First-principles data

[r2SCAN+rVV10] BaYIn2 [P4/mmm]: shear modulus μ = 19 GPa, elastic modulus = 50 GPa
[r2SCAN+rVV10] KAgSe [P4/nmm]: shear modulus μ = 15 GPa, elastic modulus = 40 GPa
[r2SCAN+rVV10] Pd4Se [P-421c]: shear modulus μ = 42 GPa, elastic modulus = 115 GPa
[r²SCAN] LaIr2Zn2 [I4/mmm]: shear modulus μ = 27 GPa, elastic modulus = 75 GPa